DFT results

crystal	space group	case	theory	result
Ti3Rh5	Pbam	+3.38% shear strain between [100] and [001]	MACE-MPA-0 (machine-learned potential)	strain energy 4.611 meV per atom; shear stress τ 2.966 GPa
Cs2AgCrCl6	P-3m1	+2% uniaxial strain along [11-20], other dimensions held	PET-OMat-S (machine-learned potential)	strain energy 0.745 meV per atom; uniaxial stress (tension positive) 0.359 GPa
Sc₃AlO₆	Cm, No. 8	+1.6% uniaxial strain along [010], other dimensions held	PET-OMAD-S (machine-learned potential)	strain energy 2.833 meV per atom; uniaxial stress (tension positive) 5.000 GPa
In2CS	P3m1	-1% biaxial strain in the (0001) plane	DFT-PBEsol	strain energy 2.528 meV per atom; mean in-plane normal stress in the tension-positive convention -1.895 GPa